Simulation summary

reaction SiH3Cl* → SiH3* + Cl* on Ni-terminated δ-Ni2Si(100) (axes b < a < c) precovered with 5.7 CO per nm², A = 1.05 nm² by optB88-vdW//rev-vdW-DF2 (remark: the same calculation in rev-vdW-DF2 missed its lab check on clean surfaces' barriers; the layer rearranges into a higher form than its reference, and a lower one may exist; it may split as it lands; the barrier may be too high, as the path starts above the reactants' lowest state; no saddle was found on the path) => energy of the proposed path's top above the adsorbed reactant 0.88 eV
hydroxyl-terminated MgO(111) (bridging OH, 13.1 nm⁻²), band of the C-H stretch of CH3 bonded to N (the 3rd highest in wavenumber of 3 such; 6 modes per cell) at the reacting site after the step O-H* + Hf(NMe2)4 → O-Hf(NMe2)3* + HNMe2, simulation cell of 0.9 nm² by r2SCAN+rVV10 (remark: not checked against measurements; the product may have lower forms) => infrared intensity (per cell, field normal to the surface) 10 km/mol
amorphous gallium-zinc oxide (1:2 Ga:Zn), O atom (bonded to 1 Ga and 3 Zn; 3.14 Å from the defect) at an O vacancy holding one H (charge +1; as H on metal; the missing O was bonded to 1 Ga and 3 Zn; nearest metals Ga at 1.9 Å, Zn at 2.0 Å, Zn at 2.5 Å, Zn at 2.6 Å and Zn at 3.5 Å) by LAK on r2SCAN geometries (remark: such values missed their lab check; a learned potential made the glass) => quadrupole coupling C_Q of ¹⁷O -3.30 MHz
4H-silicon carbide (P6_3mc), Mg(Si)-V(C) associate, lowest-energy structure taken separately for each charge by HSE06 (remark: not checked against measurements) => change in formation energy at a hydrostatic volume change of -1.5% (charge 0) 86 meV, change in formation energy at a hydrostatic volume change of +1.5% (charge 0) -96 meV, change in formation energy at -2% biaxial strain in the (001) plane (charge 0) 166 meV, change in formation energy at +2% biaxial strain in the (001) plane (charge 0) -292 meV, change in formation energy at -1% strain under uniaxial stress along [100] in the most favourable orientation (charge 0) 34 meV, change in formation energy at +1% strain under uniaxial stress along [100] in the most favourable orientation (charge 0) -68 meV
solution-phase equilibrium [CeCl2(H2O)6]²⁺ ⇌ [CeCl2(OH)(H2O)4]⁺ + H⁺ + H2O (solvent: water) by LC-ωPBE-D3(BJ)/SMD//B3LYP-D4 with no outer waters and a literature proton hydration energy (remark: the same calculation in ωB97M-V/SMD missed its lab check; the method's mean absolute error on like measurements is 4.1 log units) => pKa at 25 °C -7.0
θ-Al2O3 (C2/m), Mg on Al's site next to N on O's site, charge +1, at a 3-fold site of O, C1 symmetry by RPBE at r2SCAN's lattice => bond length N-O (at the defect) 1.407 Å
amorphous phase of GeS2, reaction S-S + HCl → S-Cl + H-S of one molecule with one S-S bond, at the bond giving the lowest saddle point located by PBE0-D3(BJ) on r2SCAN+rVV10 geometries (remark: barely checked against measurements; a learned potential made the glass; probably about 0.2 eV too low, to judge by coupled cluster on molecules; the molecule may have easier ways to react; a higher saddle may lie on the way) => activation barrier (from the molecule's lowest state beside the bond) 1.41 eV
amorphous HfSiO4, reaction Si-O + HCl → Si-Cl + H-O of one molecule with one Si-O bond, at one 1.61 Å bond picked for a low transition state, with the attacked Si bonded to 4 O, and the leaving O to 1 Si and 1 Hf at an angle of 109° to the bond, in the product by r2SCAN+rVV10 (remark: a learned potential made the glass; other bonds change too; the molecule splits at another bond first; the attacked bond doesn't fully break) => distance from the attacked Si to the leaving O 1.79 Å, distance from the attacked Si to the molecule's Cl 2.17 Å, distance from the molecule's Cl to the transferred H 3.13 Å, distance from the leaving O to the transferred H 0.98 Å
Σ9 (221)[1-10] symmetric tilt grain boundary in face-centred cubic Al with Hg replacing Al at the boundary, one Hg per 0.48 nm² of grain boundary, 0 K tensile test along the boundary normal without Poisson contraction, 80-site bicrystal, smallest width 5.6 Å, boundary separation 14 Å, strain referenced to the pristine bicrystal length, tensile positive by r2SCAN => normal stress (at 0% strain) -1.2 GPa, normal stress (at 3% strain) 2.4 GPa, normal stress (at 6% strain) 4.8 GPa, normal stress (at 9% strain) 6.5 GPa, normal stress (at 12% strain) 7.4 GPa
amorphous In-Ga oxide (In:Ga = 1:5), O atom (bonded to 1 In and 2 Ga; 2.81 Å from the defect) at an O vacancy with one H 3.0 Å away (charge -1; as H on metal; the missing O was bonded to 3 Ga; the metals nearest to the vacant site are Ga at 1.4 Å, Ga at 1.7 Å, Ga at 2.2 Å, Ga at 3.5 Å and Ga at 3.5 Å) by LAK on r2SCAN geometries (remark: such values missed their lab check; a learned potential made the glass; metals trap two of the electrons, and in HSE06 such forms are almost never as stable as charge +1; includes a lasting rearrangement of the glass) => quadrupole coupling C_Q of ¹⁷O 5.19 MHz
MgZn3Se4 (P-43m), Sn on Se's site, an ordered alloy by HSE06 (remark: a charge may not be stable) => emission width at 300 K (electron capture at charge +1) 0.39 eV
surface reaction SiF3I(a) → SiF3(a) + I(a) on the Si termination of HfSi(210) (unit cell axes b < c < a) by harmonic transition-state theory on r2SCAN+rVV10//rev-vdW-DF2 (remark: the same calculation in rev-vdW-DF2 missed its lab check on barriers) => log10 of the forward rate constant in s⁻¹ (200 °C) 10.6, log10 of the forward rate constant in s⁻¹ (300 °C) 10.9, log10 of the forward rate constant in s⁻¹ (400 °C) 11.1, log10 of the backward rate constant in s⁻¹ (300 °C, per site at unit coverages) -1.4, log10 of the reaction probability per collision from the gas (300 °C) -0.1
amorphous Ta2O5 surface bearing 4.7 OH per square nanometer, etch step *Ta + *OH + HF(g) + NH3(g) → *Ta-F + H2O(g) + NH3(g) (HF turning OH into H2O, with NH3 as the proton's relay), at a site with one Ta that starts bonded to O at 1.88, O at 1.89, O at 1.90, O at 1.91 and O at 2.05 Å, 1.27 nm² cell by r2SCAN+rVV10 (remark: not checked against measurements; a better way to the gas may need less; a higher saddle may lie on the way; one patch of a glass that a learned potential made; the saddle covers only a later part of the step; the surface is metastable, as it has a lower form) => overall barrier (largest rise from any state to a later one, desorption included) 1.64 eV
α-cristobalite SiO2 (101) with silanol number αOH = 4.9 nm⁻² (single silanols), C atom (in a molecule with no bond to the surface; bonded to 2 H, C and P; one of 3 alike) of intact adsorbed PEt3, adsorbed at an areal density of 0.61/nm² by r2SCAN+rVV10 => bond length C-H 1.09 Å, bond length C-C 1.53 Å, bond length C-P 1.84 Å, height above the adsorbate-free surface's top heavy atom 2.9 Å
m-zirconia, point defect Mn(Zr), charge -2, spin 5/2, about C1 symmetry, nucleus: Zr with 7 O at 1.97 to 2.33 Å, 3.85 Å from the atom with the most spin by r2SCAN on HSE06 geometries (remark: hardly checked against measurements for such a metal; the isotropic part lacks core polarization; in a test radical the isotropic part was over 25% off the all-electron value) => axial ⁹¹Zr hyperfine coupling b (A∥ = a + 2b) -0.20 MHz
monolayer NbOBr2 in the NbOI2 structure, relaxed from an initially polar configuration at a biaxial strain of -1% by r2SCAN (remark: not checked against measurements) => lattice constant along the metal-oxygen chain axis 3.846 Å, lattice constant along the halogen-bridged axis 6.963 Å, thickness between its outer atomic planes 4.22 Å, metal dimerization (long minus short metal-metal distance across the halogen bridges) 0.984 Å, in-plane 2D polarization 108 pC/m, effective charge of a metal atom over its polar displacement 10.0 e
bixbyite yttrium oxide, Ge(Y)-H(i) associate, charge -1, spin 1/2, on the Y site with 6 O at a mean 2.28 Å, about C1 symmetry, nucleus: O with 3 Y at 2.19 to 2.21 Å, 3.01 Å from the atom with the most spin by r2SCAN on HSE06 geometries (remark: this charge is never the stable one) => quadrupole coupling eQVzz/h of ¹⁷O -0.69 MHz, net spin on the atom (in its Voronoi cell) 0.017 electrons
gaseous MgCl(OiPr), name: chloro(isopropoxo)magnesium by G0W0@ωB97X-D3(BJ)//ωB97X-D3(BJ) (remark: not checked against measurements) => binding energy of occupied level 8 (counted from the highest, with levels of like energy grouped) 15.3 eV, binding energy of occupied level 9 (counted from the highest, with levels of like energy grouped) 16.1 eV, binding energy of occupied level 10 (counted from the highest, with levels of like energy grouped) 19.1 eV, binding energy of occupied level 11 (counted from the highest, with levels of like energy grouped) 22.4 eV, binding energy of occupied level 12 (counted from the highest, with levels of like energy grouped) 24.1 eV, binding energy of occupied level 13 (counted from the highest, with levels of like energy grouped) 24.2 eV
oxygen vacancy near the a-Al2O3/β-Ga2O3(-201) interface, β-Ga2O3, 6.0 Å from interface 1 by HSE06 (remark: one site in one model; this method missed its lab check) => transition level above valence band of β-Ga2O3 (+2/0) 3.22 eV
SrZrO3 perovskite with 2 Nb on Zr sites and 1 strontium vacancy per 8 f.u., 0 K clamped monodomain response, lowest-energy atomic arrangement found, zero-stress geometry in P1, axes apc ≤ bpc ≤ cpc by r2SCAN+rVV10 with PBEsol's Born charges and ε∞ (remark: this method missed its lab check; the cell is polar, so this may be a frozen ferroelectric's response) => lowest principal static permittivity 45.7, middle principal static permittivity 54.7, highest principal static permittivity 60.6
In_i point defect near the interface of a-HfO2 on a-In3GaZn2O8, 1.0 Å into the amorphous HfO2 from interface 1, bonded to 4 O at charge +3, bonded to 1 In + 3 O at charge +1, Fermi level at the VBM of amorphous In3GaZn2O8, against tetragonal In by HISS (remark: one site in one model; includes a wider rearrangement of the stack; not converged with the cell's size; a hybrid's energy for a metal is a doubtful reference; not checked against measurements) => formation energy (charge +3) -7.27 eV, formation energy (charge +2) -4.53 eV
Mn substituting for Al at the coincidence interface of Al3Sc(111) with Ta-terminated WC-type TaN(0001), A = 0.87 nm² per solute, coincidence lattice of 1:4 surface meshes, azimuthal rotation 0°, TaN strained by -1.6% and -1.6% by r2SCAN (remark: not checked against measurements; an idealized interface, with no sites tried inside the TaN) => segregation energy from a substitutional site in bulk Al3Sc (negative if bound) (most stable site) 0.29 eV
dissociation of adsorbed CH3OH to adsorbed CH2OH and H on Ru(10-15) with 1.8 preadsorbed acetylacetonate ligands per nm², 1.69 nm² cell, acac: acetylacetonate by harmonic transition-state theory on RPBE//rev-vdW-DF2 (remark: any barrier to entering the layer is left out) => log10 of the reaction probability per collision from the gas (300 °C, if the layer doesn't block it) -8.0
zinc at a Σ5 (001) twist boundary in body-centered cubic molybdenum, occupying Mo lattice sites, 1.01 solutes per nm² by r2SCAN + Landauer transport (remark: this method missed its lab check on pure metals' clean boundaries; may not be converged) => specific resistance added to the clean boundary's 0.030 fΩ m², specific resistance 1.14 fΩ m², mean electron reflection probability 58.5 %, Landauer conductance per area 0.5126 ×10¹⁵ S/m²
amorphous gallium-zinc oxide (1:1 Ga:Zn), O atom (bonded to 2 Ga and 1 Zn; 3.14 Å from the defect) at an O vacancy (charge 0; the missing O was bonded to 2 Ga and 1 Zn; nearest metals Ga at 1.4 Å, Zn at 1.9 Å, Ga at 2.0 Å, Ga at 3.3 Å and Ga at 3.4 Å) by r2SCAN (remark: such values missed their lab check; a learned potential made the glass) => quadrupole coupling C_Q of ¹⁷O 4.96 MHz, field-gradient asymmetry η 0.39
bare (10-10) surface of GaN, ordered monolayer of the alcohol C10H5F17O (R-OH → RO* + H*, R = 1H,1H,2H,2H-perfluorodecyl, H* on a surface anion), coverage 3.04 molecules nm⁻², 1 per surface cell by rev-vdW-DF2 (remark: this kind of calculation missed its lab check; such changes were mostly too negative) => change in work function on coating (the step in the vacuum level, with no band bending) 0.84 eV
the reaction SiClI* → SiCl* + I* on Si-terminated Mo5Si3(110) by RPBE//rev-vdW-DF2 (remark: not checked against measurements) => reaction energy (each species adsorbed separately) -0.53 eV
atomic Br adsorbed on Si-terminated Mo3Si(110) precovered with 11.8 Si per nm², A = 1.35 nm² by RPBE//rev-vdW-DF2 (remark: the same calculation in rev-vdW-DF2 missed its lab check on clean surfaces; the surface itself rearranges) => adsorption energy (negative if bound) -2.71 eV, change in adsorption energy from the clean surface (positive if weaker) -0.27 eV
Hf0.5Zr0.5O2 (polar orthorhombic, No. 29) doped with La on 3.12% of cation sites and F on 1.56% of anion sites, unstressed, a single quasi-random Zr16Hf15LaO63F supercell, uniform P reversal in which polar and spacer layers trade places by r2SCAN (remark: the same calculation in r2SCAN+rVV10 missed its lab check; another path to the same state is lower; real films switch at far lower fields) => intrinsic coercive field from the path's steepest slope (forward) 11.8 MV/cm, intrinsic coercive field from the path's steepest slope (backward) 10.0 MV/cm
gas-phase ligand exchange between SiH2ICH2CH3 and Zn(C2H5)2 to form SiH2(CH2CH3)2 and Zn(C2H5)I by CCSD(T)//ωB97X-D3(BJ) (remark: not checked against measurements) => reaction enthalpy at 298 K -92.4 kJ/mol
hexagonal boron nitride, Be(B)-C(B) associate, at the measured lattice, charge -1, Cs symmetry, atom: the defect's C, with 3 N as neighbours by RPBE => single-atom (Einstein) wavenumber (stiffest axis, with all other atoms held) 1192 cm-1
tetragonal (P42/nmc) HfO2 with Sc on 6.25% of the cation sites and compensating vacancies on 1.56% of the O sites, clamped to the polar phase's (111) plane at -1% biaxial strain, in its own lowest orientation, one quasi-random Hf30Sc2O63 cell by r2SCAN+rVV10 (remark: this method missed its lab check; the tetragonal cell is distorted, and is tetragonal only on average) => energy relative to the polar Pca21 film 41.4 meV per formula unit